Simulation summary

WC gives cubic V-Co-Mg compound V2CoMg [F-43m] a density of states within about 0.2 eV of the Fermi energy of 0.527 states/eV per atom, a Fermi velocity averaged over the Fermi surface of 1.707 10⁵ m/s, a spin polarization ratio near the Fermi energy of -47.08 % and a largest atomic spin magnetic moment of 1.827 μB.

r²SCAN predicts that Mn5CoZn4 [P4/mmm] has a C13 of 88.28 GPa, a C33 of 122.3 GPa, a C44 of 103.6 GPa, a largest atomic spin magnetic moment of 3.925 μB, a VRH Poisson's ratio of 0.260 and a polycrystalline longitudinal sound velocity of 5.019 km s⁻¹.

GGA-PBEsol gives WRh [Pmma] a Debye temperature derived from elastic moduli of 433.3 K.

GFN1-xTB (tight binding) predicts that Ge6SiC [P3m1] (-3.6% biaxial strain in the (0001) plane) has a density of states within about 0.2 eV of the Fermi energy of 0.131 states/eV per atom, an E(ε) − E(0) of 29.42 meV per atom and an average of the two in-plane principal stresses (tension taken as positive) of -6.304 GPa.